DFT results

[GFN1-xTB (tight binding)] AlInGa6N8 in Cm: ΔH_mix relative to InGa3N4 (Cm) and AlGa3N4 (Cm) = -12.74 meV atom⁻¹